Calculated properties

With ωB97M-V/SMD//B3LYP-D4, we obtain for the third reaction intermediate for H2PO4⁻-induced rupture of the Si-N bond in a Si(NHSiH3)(NH2)2-NHSiH3 cluster representing silicon nitride, in aqueous solution (3 further explicit waters, etchant at 1 mol/L, associative path; at this point: adduct) a Si-N Wiberg bond order (bond to the leaving group) of 0.41, an intrinsic atomic orbital charge on the central Si of 1.73 e, an intrinsic atomic orbital charge on the leaving N of -0.94 e and a Si-O Wiberg bond order (new bond) of 0.70.
With ωB97M-V/SMD//B3LYP-D4, we obtain for the fourth transition state in the aqueous cleavage of the Si-N bond of SiF3-NHSiF3 (a cluster model of silicon nitride) by acid hydrolysis with H3O⁺ (3 further explicit waters, etchant at 1 mol/L, associative path; at this point: Si-N breaks) a Si-N Wiberg bond order (bond to the leaving group) of 0.26, an intrinsic atomic orbital charge on the central Si of 2.06 e and an intrinsic atomic orbital charge on the leaving N of -1.00 e.